Formula, Space group, System, Functional, Remark, Result
gas-phase dissociative ionization e⁻ + Zr(NMe2)(OH) → Zr(OH) + NMe2⁺ (rearranged) + 2 e⁻, -, -, PBE0-D3(BJ)//ωB97X-D3(BJ), not checked against measurements; a ground state's spin is unsure, thermochemical onset at 0 K 9.69 eV
galena (PbS), Fm-3m, B on S's site, DD-RSH-CAM, "spin-orbit coupling matters here, and is left out; a charge may not be stable; this method missed its lab check", (3−/3+) CTL above the VBM 0.40 eV; (3−/3+) CTL below the CBM 0.19 eV
gallium(III) nitride (GaN), -, "magnesium replacing gallium neighboring lithium replacing gallium, spin-polarized, total moment 1 μB at charge state 0 and 2 μB at charge state -1, not the lowest-energy structure but a metastable one at charge state 0", DFT-HSE06, may be a broken-symmetry spin state, (1−/0) CTL above the VBM 0.37 eV; (1−/0) CTL below the CBM 2.84 eV
amorphous In-Ga-Zn oxide (In:Ga:Zn = 2:3:1), -, "O atom (bonded to 2 Ga; 3.66 Å from the defect) at interstitial H (charge -1; as H on metal; nearest metals Zn at 1.6 Å, Ga at 1.7 Å, Ga at 3.2 Å, Ga at 3.5 Å and Zn at 3.6 Å)", DFT-r2SCAN, "not checked against measurements; a learned potential made the glass; usually not the lowest form at this charge; without the cell's charged background, about 0.2 eV higher per unit of positive charge; with the core hole its sign may differ", "O 1s binding energy shift without final-state effects, relative to the O average in the defect-free film -0.66 eV; initial-state contribution to the O 1s binding energy shift, referenced to the same atom with no defect present -0.19 eV"
"Si-substituted GaP (F-43m, P-site dopant fraction 6.25%, dopant concentration 1.5×10²¹ cm⁻³)", -, "periodically doped with neutral impurities, r2SCAN cell parameters from before doping, excluding SOC", HSE06 on r²SCAN geometries, not checked against measurements, "Bloch spectral weight of the unfolded band at the Fermi level EF 70 %; Si character of the band at the Fermi surface 10 %; projected weight of the undoped band on the atom to be replaced, at the Fermi surface 4.5 %"
4H-silicon carbide, P6_3mc, "oxygen interstitial defect neighboring titanium replacing silicon, 4H polytype, charge +1, spin 1/2, on the quasi-cubic site of Si, about Cs symmetry, nucleus: Si with 1 O at 1.69 Å and 3 C at 1.83 to 1.86 Å, 2.67 Å from the atom with the most spin", DFT-HSE06, the isotropic part lacks core polarization, isotropic hyperfine interaction with the ²⁹Si nucleus -20.2 MHz; anisotropic HF interaction constant b for ²⁹Si (defined by A∥ = a + 2b) -3.93 MHz
H abstraction from N2H4* to give NH2NH* and H* on Ru(10-15) bearing 1.8 PhEt per nm², -, "1.69 nm² cell, PhEt: ethylbenzene", harmonic transition-state theory on RPBE//rev-vdW-DF2, -, "log10(kf/s⁻¹) at 200 °C 7.8; log10(kf/s⁻¹) at 300 °C 8.8; log10(kf/s⁻¹) at 400 °C 9.5; log10 of the reverse rate coefficient in s⁻¹ per surface site at 300 °C, for unit coverages of the reacting species 4.5"
silicon nitride (Si3N4), P31c, "α-Si3N4-type, shear plane (0001), shear direction [11-20], stress-free in all other components", DFT-r2SCAN, "the indices depend on the axes' setting, which may be turned 180° about c from the usual one", change in volume when sheared to 1.4% strain 0.0 %; change in volume when sheared to 3.5% strain 0.0 %; change in volume when sheared to 7% strain -0.1 %; change in volume when sheared to 10.5% strain -0.3 %; change in volume when sheared to 14% strain -0.5 %; change in volume when sheared to 17.5% strain -0.8 %
θ-aluminum oxide, C2/m, "gallium replacing aluminum neighboring fluorine replacing oxygen, minimum-energy configuration at every charge state", DFT-HSE06, the pair may not be bound; not checked against measurements, (1−/1+) CTL above the VBM 5.20 eV; pressure coefficient of ε(+1/-1) − EV 11 meV/GPa; linear pressure coefficient of E_CBM − ε(+1/-1) 34 meV/GPa
fluorine on the nitrogen site near the interface of Si3N4 on polar-face GaN, -, "1.2 Å inside GaN from interface 1, Si3N4/GaN on the (0001) Ga face", DFT-r2SCAN, one site in one model; a metastable level in HSE06; the same calculation in HSE06 missed its lab check, "ε(+2/+1) − E_VBM, GaN 2.33 eV; ε(+1/0) − E_VBM, GaN 1.74 eV"
Ni(CH2CHCH2)Cp adsorbed on Al-terminated Ni2Al3(10-11), -, -, rev-vdW-DF2, -, "zero-point energy change on adsorption (ΔZPE) -0.05 eV; Bader net charge Q_ads -1.18 e; adsorbate-induced work function change, one adsorbate per 1.21 nm² 0.20 eV; maximum harmonic vibrational wavenumber of the adsorbate 3154 cm-1"
gas-phase ion-pair formation e⁻ + GeMe2(iPr) → GeMe2⁻ + iPr⁺ + e⁻, -, -, CCSD(T)//ωB97X-D3(BJ), not checked against measurements, thermochemical onset at 0 K 8.71 eV
chd* → cyclo[CH2CHCHCHCHCH]* + H* on Mo(110) at a C6H6 precoverage of 1.7 nm⁻², -, "1.75 nm² cell, chd: 1,3-cyclohexadiene", harmonic transition-state theory on optB88-vdW//rev-vdW-DF2, "the same calculation in rev-vdW-DF2 missed its lab check on clean surfaces' barriers; may be too fast, as any rise to the separated fragments isn't counted", log10(kf/s⁻¹) at 200 °C 11.7; log10(kf/s⁻¹) at 300 °C 12.0; log10(kf/s⁻¹) at 400 °C 12.2
CoCl2(10-14) slab with one more CoCl2 unit, -, "reaction CoH* + Cl* → CoHCl(g) at the added Co atom (originally bonded to 4 Cl), 1.49 nm^2 surface supercell", r²SCAN+rVV10, not checked against measurements; a structure isn't fully relaxed, etch product desorption energy 1.95 eV
Pd_Ti in Ti(0001) (site depth 4.5 Å), -, -, r²SCAN+rVV10 on rescaled rev-vdW-DF2 geometries, "the same calculation in rev-vdW-DF2 missed its lab check on pure metals; magnetic, but relaxed without spin", substitution energy of Pd for Ti relative to bulk Pd and bulk Ti -0.89 eV
low quartz (silicon dioxide), -, "tin replacing silicon neighboring boron replacing silicon, minimum-energy configuration at every charge state", DFT-HSE06, not checked against measurements, (1−/0) CTL above the VBM 1.96 eV; pressure coefficient of ε(0/-1) − EV -5 meV/GPa; linear pressure coefficient of E_CBM − ε(0/-1) 110 meV/GPa